Calculated properties

Se<sub>8</sub>Sn<sub>2</sub>TaV [P-1, no. 2] by HISS (remark: doubtful: it includes the strain energy of another functional's geometry) => energy of mixing ΔE<sub>mix</sub> (reference states: TaSnSe<sub>4</sub> and VSnSe<sub>4</sub>, both in space group C2/m) -72.73 meV/atom